{"compound": "Ba2NiOsO6", "space_group": "Fm-3m", "method": "GGA-PBEsol", "current weighted mean free path at 300 K [nm]": 7.1, "currents spin polarisation towards the majority [%]": -37}
{"compound": "Zn2MgSe3", "space_group": "Cc", "method": "r²SCAN", "formation energy [eV per atom]": -1.05}